Computed values

Calculations on rhombohedral V₃Fe₄Ga (R3̄m) with r²SCAN yield a Drude plasma energy ħΩ_p of 3.02 eV, a root-mean-square Fermi velocity of 2.28 ×10⁵ m/s, an interconnect figure of merit ρλ of 13.3 ×10⁻¹⁶ Ω m², a minimum plasma frequency of 2.99 eV, a maximum plasma frequency of 3.09 eV and a resistivity scaling figure of merit ρλ for the best axis of 13.1 ×10⁻¹⁶ Ω m².

With r²SCAN, we obtain for tetragonal Zr₅Si₂As (I4/mcm) a Drude plasma energy ħΩ_p of 2.45 eV, a root-mean-square Fermi velocity of 2.31 ×10⁵ m/s, an interconnect figure of merit ρλ of 21.1 ×10⁻¹⁶ Ω m², a minimum plasma frequency of 2.09 eV, a maximum plasma frequency of 2.61 eV and a resistivity scaling figure of merit ρλ for the best axis of 19.1 ×10⁻¹⁶ Ω m².

With r²SCAN, we obtain for hexagonal Ta₄InC₂As (P6̄m2) a Drude plasma energy ħΩ_p of 4.54 eV, a root-mean-square Fermi velocity of 5.39 ×10⁵ m/s, an interconnect figure of merit ρλ of 14.5 ×10⁻¹⁶ Ω m², a minimum plasma frequency of 2.74 eV, a maximum plasma frequency of 5.21 eV and a resistivity scaling figure of merit ρλ for the best axis of 11.4 ×10⁻¹⁶ Ω m².

With r²SCAN, we obtain for orthorhombic Mg₃RhAu (Cmcm) a Drude plasma energy ħΩ_p of 5.74 eV, a root-mean-square Fermi velocity of 7.81 ×10⁵ m/s, an interconnect figure of merit ρλ of 12.1 ×10⁻¹⁶ Ω m², a minimum plasma frequency of 4.49 eV, a maximum plasma frequency of 6.29 eV and a resistivity scaling figure of merit ρλ for the best axis of 9.74 ×10⁻¹⁶ Ω m².

With r²SCAN, we obtain for tetragonal CaIrSn₃ (I4mm) a Drude plasma energy ħΩ_p of 3.75 eV, a root-mean-square Fermi velocity of 6.34 ×10⁵ m/s, an interconnect figure of merit ρλ of 22.9 ×10⁻¹⁶ Ω m², a minimum plasma frequency of 3.31 eV, a maximum plasma frequency of 4.52 eV and a resistivity scaling figure of merit ρλ for the best axis of 16.3 ×10⁻¹⁶ Ω m².

With r²SCAN, we obtain for hexagonal Zr₃RhGa₅ (P6̄2m) a Drude plasma energy ħΩ_p of 3.19 eV, a root-mean-square Fermi velocity of 4.52 ×10⁵ m/s, an interconnect figure of merit ρλ of 22.8 ×10⁻¹⁶ Ω m², a minimum plasma frequency of 2.91 eV, a maximum plasma frequency of 3.69 eV and a resistivity scaling figure of merit ρλ for the best axis of 14.3 ×10⁻¹⁶ Ω m².

Calculations on tetragonal Ca₄Pd₃Ag (P4/mmm) with r²SCAN yield a Drude plasma energy ħΩ_p of 4.76 eV, a root-mean-square Fermi velocity of 8.55 ×10⁵ m/s, an interconnect figure of merit ρλ of 19.6 ×10⁻¹⁶ Ω m², a minimum plasma frequency of 4.64 eV, a maximum plasma frequency of 4.81 eV and a resistivity scaling figure of merit ρλ for the best axis of 19.2 ×10⁻¹⁶ Ω m².

Calculations on Y3Ir2Si2 (Cmcm) with r²SCAN yield a Drude plasma energy ħΩ_p of 2.81 eV, a root-mean-square Fermi velocity of 3.61 ×10⁵ m/s, an interconnect figure of merit ρλ of 24.5 ×10⁻¹⁶ Ω m², a minimum plasma frequency of 1.73 eV, a maximum plasma frequency of 3.57 eV and a resistivity scaling figure of merit ρλ for the best axis of 13.8 ×10⁻¹⁶ Ω m².

With r²SCAN, we obtain for tetragonal La₂Zn₄Ga₃Al (P4̄m2) a Drude plasma energy ħΩ_p of 4.73 eV, a root-mean-square Fermi velocity of 7.67 ×10⁵ m/s, an interconnect figure of merit ρλ of 17.5 ×10⁻¹⁶ Ω m², a minimum plasma frequency of 3.94 eV, a maximum plasma frequency of 5.07 eV and a resistivity scaling figure of merit ρλ for the best axis of 15.7 ×10⁻¹⁶ Ω m².

Calculations on trigonal CaAl₂Ge₂ (P3̄m1) with r²SCAN yield a Drude plasma energy ħΩ_p of 0.90 eV, a root-mean-square Fermi velocity of 3.48 ×10⁵ m/s, an interconnect figure of merit ρλ of 226 ×10⁻¹⁶ Ω m², a minimum plasma frequency of 0.56 eV, a maximum plasma frequency of 1.03 eV and a resistivity scaling figure of merit ρλ for the best axis of 179 ×10⁻¹⁶ Ω m².

With r²SCAN, we obtain for tetragonal TiAg₄Zn₅ (P4/mmm) a Drude plasma energy ħΩ_p of 6.28 eV, a root-mean-square Fermi velocity of 8.77 ×10⁵ m/s, an interconnect figure of merit ρλ of 11.6 ×10⁻¹⁶ Ω m², a minimum plasma frequency of 5.80 eV, a maximum plasma frequency of 6.51 eV and a resistivity scaling figure of merit ρλ for the best axis of 10.8 ×10⁻¹⁶ Ω m².

Calculations on tetragonal Ba₂PdRuO₆ (I4/m) with r²SCAN yield a Drude plasma energy ħΩ_p of 1.82 eV, a root-mean-square Fermi velocity of 2.42 ×10⁵ m/s, an interconnect figure of merit ρλ of 36.4 ×10⁻¹⁶ Ω m², a minimum plasma frequency of 0.39 eV, a maximum plasma frequency of 2.21 eV and a resistivity scaling figure of merit ρλ for the best axis of 24.6 ×10⁻¹⁶ Ω m².